Computed values

Calculations on the (112̄0) face of AcTlSe₂ (space group #166) (11.3-Å-thick slab) with HSE06 yield an average distance from each atom to its closest neighbor of 3.075 angstrom, a slab thickness between the outermost nuclei of 8.932 angstrom and a shortest interatomic distance d_min of 2.985 angstrom.
With r²SCAN, we obtain for the (101) face of Sc₄ZrRu₅ (space group #123) (12.5-Å-thick slab) an average distance from each atom to its closest neighbor of 2.682 angstrom, a slab thickness between the outermost nuclei of 11.61 angstrom and a shortest interatomic distance d_min of 2.567 angstrom.
Calculations on the (100) face of CaCuSn (space group #129) (6.7-Å-thick slab) with r²SCAN yield an average distance from each atom to its closest neighbor of 2.751 angstrom, a slab thickness between the outermost nuclei of 4.699 angstrom and a shortest interatomic distance d_min of 2.598 angstrom.
With r²SCAN, we obtain for the (010) face of InPd₄Sb₃ (space group #44) (5.6-Å-thick slab) an average distance from each atom to its closest neighbor of 2.642 angstrom, a slab thickness between the outermost nuclei of 5.118 angstrom and a shortest interatomic distance d_min of 2.601 angstrom.
Calculations on the (110) surface of NbCo4Al5 (space group P4/mmm) (4.0 Å film) with r²SCAN yield an average distance from each atom to its closest neighbor of 2.447 angstrom, a slab thickness between the outermost nuclei of 2.069 angstrom and a shortest interatomic distance d_min of 2.407 angstrom.
With r²SCAN, we obtain for the (110) face of RuRhPt₂Al₄ (space group #99) (8.7-Å-thick slab) an average distance from each atom to its closest neighbor of 2.523 angstrom, a slab thickness between the outermost nuclei of 6.696 angstrom and a shortest interatomic distance d_min of 2.415 angstrom.
With r²SCAN, we obtain for the (010) face of Pd₆AuSb₂ (space group #12) (4.1-Å-thick slab) an average distance from each atom to its closest neighbor of 2.687 angstrom, a slab thickness between the outermost nuclei of 2.424 angstrom and a shortest interatomic distance d_min of 2.637 angstrom.
Calculations on a thin film exposing the (010) face of KLi₂Sb (thickness: approx. 14 Å, indexing: ordered cell, substitution: Na for outermost Li) with GGA-PBEsol yield an average distance from each atom to its closest neighbor of 2.953 angstrom, a vertical height h between the lowest and highest atoms of 14.12 angstrom and a separation between a replacement atom and the closest atom in the rest of the thin film of 2.977 angstrom.